| crystal | theory | closest W-W approach [Å] |
|---|---|---|
| the Σ85 (13 1 0)[001] symmetric tilt grain boundary in bcc W | DFT-r2SCAN | 2.59 |